Within r²SCAN ΔSCF, an O atom (of a hydroxyl; neighbours Ga at 1.86 Å (which has 4 O), Zn at 1.95 Å (2 O); H at 0.993 Å; 0.99 Å from the defect) at interstitial H (charge -1; as a hydroxyl; nearest metals Ga at 2.4 Å, Zn at 2.5 Å, Ga at 2.5 Å, Zn at 2.7 Å and Zn at 2.8 Å) in amorphous InGaZnO4 (cooled at 3 K/ps) (remark: a learned potential made the glass; it may ionize in a larger cell; metals trap two of the electrons, and in HSE06 such forms are almost never as stable as charge +1; includes a lasting rearrangement of the glass; without the cell's charged background, about 0.2 eV higher per unit of positive charge) is found to have an O 1s binding energy relative to the average for oxygen in the defect-free film of 0.61 eV.